Calculated properties

Compound & System & Functional & ν̃_harm [cm⁻¹] \\
\hline
H₂S/zb-ZnS(110) (one molecule per top-layer Zn, 1/3 dissociated into SH and H) & band of the less bonded S-H stretch of hydrogen-bonded SH2 bonded to Zn (one mode per cell) at the reacting site before the step S-H* + SiMe3(NMe2) → S-SiMe3* + HNMe2, simulation cell of 1.2 nm² & rev-vdW-DF2 & 2347 \\